compound	symmetry	system	functional	result
BaAlSnH	-	(11-20) slab, approximately 11 Å thick, indexed in the ordered unit cell, with I on the outermost H sites	DFT-PBEsol	thickness excluding van der Waals radii 13.20 angstrom; nearest-neighbour distance from a substitution site to the rest of the slab 2.664 angstrom
TaMn2B4	#71	Ga replacing B (3-fold site), on 1 of 20 sublattice sites	HISS	density of electronic states g(E) within roughly 0.4 eV on either side of the Fermi level 0.202 states/eV per atom; spin polarization near the Fermi level -0.69 %; total spin moment per cell 29.41 Bohr magnetons; maximum local spin moment 3.194 Bohr magnetons
Au12AgZn3	P4/mmm	-	HSE12s	density of electronic states g(E) within roughly 0.4 eV on either side of the Fermi level 0.228 states/eV per atom
Ca3Ga2P4	#15	Pb replacing Ga, 12.5% Pb doping	HISS	computed energy gap between occupied and unoccupied states 0.623 eV; total spin moment per cell 1 Bohr magnetons; maximum local spin moment 0.120 Bohr magnetons